When a vacuum-separated Hf₀.₅Zr₀.₅O₂ (011) slab containing 8 cation planes and constructed from the non-centrosymmetric orthorhombic structure (space group Pca2_1) (3 H₂O adsorbed per side and 1 H⁺ moved to the negative side from the positive side for every 37 Å², alternately stacked Hf and Zr planes, polar direction parallel to c) is calculated with r2SCAN+rVV10 (remark: not checked against measurements), the effective co-ordination number of cation layer 1, counting inwards from the face with positive bound polarisation charge is 6.4, the effective co-ordination number of cation layer 2, counting inwards from the face with positive bound polarisation charge is 6.9, the effective co-ordination number of cation layer 3, counting inwards from the face with positive bound polarisation charge is 6.8, the effective co-ordination number of cation layer 4, counting inwards from the face with positive bound polarisation charge is 6.8, the effective co-ordination number of cation layer 5, counting inwards from the face with positive bound polarisation charge is 6.8 and the effective co-ordination number of cation layer 6, counting inwards from the face with positive bound polarisation charge is 6.8.
We ran r2SCAN+rVV10 on a vacuum-separated HfO₂ (101) slab containing 8 cation planes and constructed from the non-centrosymmetric orthorhombic structure (space group Pca2_1) (polar axis along c, under +1.5% biaxial strain, 1 OH⁻ adsorbed on the positive surface and 1 H⁺ on the negative surface per 37 Å² cell) (remark: not checked against measurements) and found that its effective co-ordination number of cation layer 1, counting inwards from the face with positive bound polarisation charge is 5.7, its effective co-ordination number of cation layer 2, counting inwards from the face with positive bound polarisation charge is 6.3, its effective co-ordination number of cation layer 3, counting inwards from the face with positive bound polarisation charge is 6.9, its effective co-ordination number of cation layer 4, counting inwards from the face with positive bound polarisation charge is 6.8, its effective co-ordination number of cation layer 5, counting inwards from the face with positive bound polarisation charge is 6.8 and its effective co-ordination number of cation layer 6, counting inwards from the face with positive bound polarisation charge is 6.7.
When a vacuum-separated ZrO₂ (011) slab containing 8 cation layers and constructed from the monoclinic structure (space group P21/c) (1 NH₃ adsorbed on each surface per 38 Å² cell) is calculated with r2SCAN+rVV10 (remark: not checked against measurements), the effective coordination number (ECoN) of cation layer 1, counted from the surface (average of the two surfaces) is 5.8, the effective coordination number (ECoN) of cation layer 2, counted from the surface (average of the two surfaces) is 6.5, the effective coordination number (ECoN) of cation layer 3, counted from the surface (average of the two surfaces) is 6.8 and the effective coordination number (ECoN) of cation layer 4, counted from the surface (average of the two surfaces) is 6.7.
We ran r2SCAN+rVV10 on a free-standing (01-11) film of 6 cation layers cut from hexagonal (P-3m1) La2O3 (indexed on a 3.9 × 3.9 × 6.1 Å cell, 2×1 cell, with 3 × (O replaced by NH) on each face per 55 Å² cell) (remark: not checked against measurements) and found that its effective coordination number (ECoN) of cation layer 1, counted from the surface (average of the two surfaces) is 5.2, its effective coordination number (ECoN) of cation layer 2, counted from the surface (average of the two surfaces) is 6.0 and its effective coordination number (ECoN) of cation layer 3, counted from the surface (average of the two surfaces) is 5.9.
When a free-standing (112) film of 8 cation layers cut from anatase (I41/amd) TiO2 (bare) is calculated with r2SCAN+rVV10 (remark: not checked against measurements), the effective coordination number (ECoN) of cation layer 1, counted from the surface (average of the two surfaces) is 4.2, the effective coordination number (ECoN) of cation layer 2, counted from the surface (average of the two surfaces) is 5.9, the effective coordination number (ECoN) of cation layer 3, counted from the surface (average of the two surfaces) is 6.0 and the effective coordination number (ECoN) of cation layer 4, counted from the surface (average of the two surfaces) is 6.0.
When an unsupported MgO(110) film (NaCl structure, Fm-3m, 9 cation layers) (adsorbate-free) is calculated with r2SCAN+rVV10 (remark: not checked against measurements), the effective coordination number (ECoN) of cation layer 1, counted from the surface (average of the two surfaces) is 3.9, the effective coordination number (ECoN) of cation layer 2, counted from the surface (average of the two surfaces) is 5.9, the effective coordination number (ECoN) of cation layer 3, counted from the surface (average of the two surfaces) is 6.0, the effective coordination number (ECoN) of cation layer 4, counted from the surface (average of the two surfaces) is 6.0 and the effective coordination number (ECoN) of cation layer 5, counted from the surface (average of the two surfaces) is 6.0.
When a free-standing (100) film of 4 cation layers cut from body-centred tetragonal (P42/mnm) AlN (indices based on a 5.3 × 5.3 × 3.1 Å unit cell, bare surfaces) is calculated with r2SCAN+rVV10 (remark: not checked against measurements), the effective coordination number (ECoN) of cation layer 1, counted from the surface (average of the two surfaces) is 3.4 and the effective coordination number (ECoN) of cation layer 2, counted from the surface (average of the two surfaces) is 3.9.
When an unsupported (100) slab of rutile SnO₂ (space group P42/mnm) containing 6 cation layers (2×1 cell, with 1 × (O replaced by 2 F) on each face per 30 Å² cell) is calculated with r2SCAN+rVV10 (remark: not checked against measurements), the effective coordination number (ECoN) of cation layer 1, counted from the surface (average of the two surfaces) is 5.3, the effective coordination number (ECoN) of cation layer 2, counted from the surface (average of the two surfaces) is 6.0 and the effective coordination number (ECoN) of cation layer 3, counted from the surface (average of the two surfaces) is 6.0.